First-principles data

Formula; Space group; Method; Result
CdMnSe2; I-42d; r2SCAN+rVV10; "D_calc 5.12 g/cm³; decomposition energy ΔE_d (compound minus competing phases) 13 meV atom⁻¹; cohesive energy per atom 3.36 eV per atom"
double perovskite Ba2MnReO6; -; PBE; "D_calc 7.33 g/cm³; decomposition energy ΔE_d (compound minus competing phases) 36 meV atom⁻¹; cohesive energy per atom 5.62 eV per atom; Fermi-level density of states 0.33 per eV per atom"